Compound	Symmetry	Method	Total magnetic moment per atom [μ_B/atom]
calcium pyrovanadate (Ca2V2O7)	C2/m	r2SCAN meta-GGA	0.00